Computed values

Task: estimate the DFT-PBE result for LaPt<sub>5</sub> in P6/mmm, hexagonal (+3.6% shear deformation between [1-100] and [11-20]) (remark: doubtful).
Answer: average DOS within approximately ±0.2 eV of the Fermi level 0.744 states/eV per atom

Task: estimate the optB86b-vdW result for ordered Ta<sub>0.5</sub>Nb<sub>0.5</sub>W<sub>2.5</sub>Mo<sub>0.5</sub> in R3m, rhombohedral (remark: doubtful).
Answer: average DOS within approximately ±0.2 eV of the Fermi level 0.387 states/eV per atom

Task: estimate the revTPSS result for Mg<sub>2</sub>AgSn<sub>2</sub> in I4<sub>1</sub>/amd, tetragonal.
Answer: average DOS within approximately ±0.2 eV of the Fermi level 0.415 states/eV per atom

Q: What does DFT-PBE give for AuScZn<sub>2</sub> in Fm-3m, cubic?
A: The average DOS within approximately ±0.2 eV of the Fermi level is 0.328 states/eV per atom and the average band velocity magnitude at E<sub>F</sub> is 6.461 10⁵ m/s.

Task: estimate the DFT-PBE result for Co2Cu in I4/mmm.
Answer: average DOS within approximately ±0.2 eV of the Fermi level 0.946 states/eV per atom, average band velocity magnitude at E<sub>F</sub> 3.414 10⁵ m/s, spin polarization around the Fermi energy -67.49 % and maximum spin magnetic moment on a single atom 1.588 Bohr magnetons

Q: What does DFT (LDA) give for an isolated sheet of niobium(IV) sulfide?
A: The average DOS within approximately ±0.2 eV of the Fermi level is 0.844 states/eV per atom and the average in-plane Young's modulus Y<sub>2D</sub> is 93.50 N/m.

Task: estimate the AM05 result for TiGe in P63/mmc.
Answer: average DOS within approximately ±0.2 eV of the Fermi level 0.490 states/eV per atom and average band velocity magnitude at E<sub>F</sub> 3.231 10⁵ m/s

Task: estimate the DFT-PBE result for LaZnSbS in P4/nmm, tetragonal (-3% biaxial strain parallel to (100)) (remark: doubtful).
Answer: average DOS within approximately ±0.2 eV of the Fermi level 0.113 states/eV per atom